At the DFT (r2SCAN) level, YCo4In in F-43m shows a R(450 nm) of 52 %, a R(550 nm) of 58 %, a R(633 nm) of 53 % and a R(650 nm) of 52 %.

At the r2SCAN+rVV10 level, NaTl5Br6 in C2/m shows a b-axis electron effective mass of 0.37 m₀, a m$_{n}$* at 17° to the bc-plane normal of 0.38 m₀ and an electron effective mass in a direction tilted 17 degrees from the c axis of 0.41 m₀.

According to DFT (r2SCAN), PuSb$_{4}$O$_{12}$ in Im$\bar{3}$ has an energy separation to the next valence band of the same spin of 0.00 eV and an energy offset to the valence-band maximum of the other spin channel of 0.14 eV.

According to hybrid DFT (HSE06), C9H13N3O in P-1 has a computed electronic band gap of 4.17 eV.

According to r2SCAN+rVV10, Rh3SBr7 in P3m1 has an E(VB) − E(VB−1) of 0.09 eV.

At the DFT (r2SCAN) level, PdP$_{2}$ in Pa$\bar{3}$ shows an average volume of palladium atoms by Bader partitioning of 15.4 Å³ and an average volume of phosphorus atoms by Bader partitioning of 16.0 Å³.

At the r2SCAN+rVV10 shifted to the HSE06 gap level, C$_{12}$H$_{32}$Au$_{2}$Cl$_{8}$N$_{2}$O$_{6}$ in P$\bar{1}$ shows a computed optical absorption onset relative to E$_{g}$ of 0.06 eV, a photon energy at which the direct absorption coefficient reaches 10 μm⁻¹ of 4.06 eV, a direct contribution to the absorption coefficient at 589 nm of 0.00 per μm and an ideal solar cell efficiency for a 0.5 μm thick absorber with direct absorption only of 7.4 %.

At the DFT (r2SCAN) level, CaAu3Sb2 in Immm shows an average volume of calcium atoms by Bader partitioning of 13.7 Å³, an average volume of gold atoms by Bader partitioning of 25.1 Å³ and an average volume of antimony atoms by Bader partitioning of 24.5 Å³.

At the r2SCAN+rVV10 level, In$_{5}$Te$_{6}$ in C2/m shows a Fermi-level density of states g(E$_{F}$) in the presence of SOC of 0.25 per eV per atom.

At the DFT (r2SCAN) level, Sr2Pd6GeSb in C2/m shows a real part of the dielectric constant at a wavelength of 633 nm of 0.15 and an imaginary part of the dielectric function at 633 nm of 16.

According to DFT (r2SCAN), Ca$_{6}$RhAu$_{2}$ in P$\bar{6}$2m has a T$_{lum}$ (film thickness 10 nm) of 38 %, a spectral extent of optical hyperbolicity of 0.00 eV and an average interband ε₂ between 800 and 2500 nm of 37.

According to DFT (r2SCAN), LiLaHf$_{2}$N$_{4}$ in Cmcm has a principal component of the electric field gradient at the lithium site of -0.037 ×10²¹ V/m², a quadrupole asymmetry parameter for lithium of 0.42, an unsigned quadrupole coupling constant (QCC) of Li of 0.036 MHz, a position of the highest-frequency peak in the lithium NQR spectrum of 0.018 MHz, a principal component of the electric field gradient at the lanthanum site of -8.32 ×10²¹ V/m² and a quadrupole asymmetry parameter for lanthanum of 0.82.

At the DFT (r2SCAN) level, La$_{5}$Sc$_{4}$Si$_{4}$ in I4/m shows a max. atomic-sphere spin moment m$_{s}$ of 0.23 Bohr magnetons.

At the hybrid DFT (HSE06) level, Ba3AlO4F in Pnma shows a computed electronic band gap of 5.76 eV.

According to DFT (r2SCAN), La$_{2}$Ag$_{12}$Al$_{5}$ in R$\bar{3}$m has a number of electrons in occupied 3p states per Al atom of 2.5 and an occupied Al 3p band centre relative to E$_{F}$ of -3.38 eV.

At the DFT (r2SCAN) level, Ba$_{2}$PtIn$_{6}$ in P$\bar{3}$m1 shows a plasma energy of 3.45 eV, an rms electron group velocity at E$_{F}$ of 4.76 ×10⁵ m/s, a resistivity–mean free path product (ρλ) of 22.0 ×10⁻¹⁶ Ω m², a minimum plasma frequency of 3.41 eV, a maximum plasma energy ħω_p of 3.53 eV and a ρ × λ (best axis) of 21.8 ×10⁻¹⁶ Ω m².